Computed values

Ir3AlS6 (R3) (temperature: 300) was studied in Boltzmann equation in PET-MAD, on a structure that the potential relaxed and DFT didn't, where its mean lattice thermal conductivity at 300 K by the Boltzmann equation in a learned potential equals 14.96 W/(m K), its lattice thermal conductivity in its best direction at 300 K by the Boltzmann equation in a learned potential equals 15.44 W/(m K), its lattice thermal conductivity in its worst direction at 300 K by the Boltzmann equation in a learned potential equals 13.99 W/(m K), its ratio of the best direction's lattice thermal conductivity to the worst's at 300 K by the Boltzmann equation in a learned potential equals 1.10, its mean lattice thermal conductivity with one isotope of each element at 300 K by the Boltzmann equation in a learned potential equals 15.05 W/(m K) and its mean width of the phonons, as a share of their frequency, at 300 K by the Boltzmann equation in a learned potential equals 0.60 %. Ti4SiC2O (P63/mmc) was studied in DFT-r2SCAN, where its resistivity at 300 K equals 63.2 μΩ cm. Al6Ga (Pbcm) was studied in DFT-r2SCAN, where its density equals 3.20 g/cm³, its energy above competing phases equals 130 meV/atom, its cohesive energy equals 3.35 eV/atom and its states at Fermi level equals 0.36 per eV per atom. Within DFT-HSE06, AlCuGe2Si4As4 (C222) is found to have a formation energy of -0.12 eV/atom. Within r²SCAN+rVV10, the (001) surface of Ta2W3Ge2Si8 (C2) is found to have a surface energy of 2.06 J/m2. Within DFT-r2SCAN, the (011) surface of GaInAg2Te2Se2 (C2) is found to have a surface energy of 0.27 J/m2. VMgS2 (R-3m) (temperature: 300, mass of: Mg, mass: 50.9) was studied in Boltzmann equation in r²SCAN+rVV10, with Mg's mass set to 50.9, where its mean width of the phonons, as a share of their frequency, at 300 K by the Boltzmann equation in r2SCAN, with one element's mass changed equals 1.44 %, its share of the lattice thermal conductivity that is tunnelling between modes at 300 K by the Boltzmann equation in r2SCAN, with one element's mass changed equals 2.21 %, its share of the heat-carrying phonons' scattering that is by four-phonon collisions at 300 K by the Boltzmann equation in r2SCAN, with one element's mass changed equals 12.2 % and its free path beyond which half of the heat is carried at 300 K by the Boltzmann equation in r2SCAN, with one element's mass changed equals 22.2 nm. hübnerite (WMnO4) was studied in DFT-HSE06, where its theoretical least direct gap equals 3.63 eV, its density equals 7.23 g/cm³ and its energy above competing phases equals -82 meV/atom. As measured, WMnO4 (P2/c) has a density of 7.2 g/cm³ (huebnerite, mineral, from specific gravity).